- lanthanum lutetium oxide (Imma, orthorhombic): GGA-PBEsol formation energy per atom -3.55 eV atom⁻¹
- HfZr2S2Se2Te2 (C2, monoclinic): rVV10 formation energy per atom -1.26 eV atom⁻¹
- nickel monotelluride (R-3m, rhombohedral): LDA formation energy per atom -0.04 eV atom⁻¹ [measured: NiTe (P63/mmc): formation enthalpy = -39 kJ/mol (298 K)]
- arsenic(III) selenide (R-3m, rhombohedral), atomically thin sheet, 1L: PET-OMAD-S+D3(BJ) (machine-learned potential) formation energy per atom -0.03 eV atom⁻¹